{"compound": "KMn2As2", "space_group": "I4/mmm", "method": "r2SCAN meta-GGA", "formation energy per atom [eV atom⁻¹]": -0.6}